DFT (r2SCAN) predicts that a neutral N monovacancy (V_N) (site 2 of 7) in Sc4In2AlN7 (Imm2, #44) (28 atoms/cell) (remark: doubtful: the moment doesn't fit the electron count, so bands are partly filled on this k-mesh) has a total magnetic moment per cell of 0.651 μ_B and a largest local magnetic moment (spin contribution) of 0.081 μ_B. r²SCAN+rVV10 predicts that Co substituting for Cu (Co_Cu) in MoCuAl4 (P4/mmm, #123) (sublattice concentration 1/4) has an energy of substitution of 0.1 eV. hybrid DFT (HSE06) gives a neutral Sn monovacancy (V_Sn) (next to 1 Ge and 3 Sn) in Sn5SiGe6 (P1, #1) (24 atoms/cell) a N(E) within ~0.4 eV of E_F of 0.210 states/eV per atom. PBEsol+SOC gives Ti substituting for In (Ti_In) in Li2InAlSe4 (I-42m, #121) (sublattice concentration 1/4) a total magnetic moment per cell of 1.001 μ_B, a largest local magnetic moment (spin contribution) of 0.823 μ_B and a largest magnitude of the atomic orbital moment μ_L of 0.007 μ_B.